Calculated properties

- (31-44) twin interface in WC-type TaN: DFT (r2SCAN) (remark: a lower structure may exist) minimum N–N separation 2.44 angstrom, nearest-neighbor N-Ta distance (shortest) 2.07 angstrom, minimum Ta–Ta separation 2.64 angstrom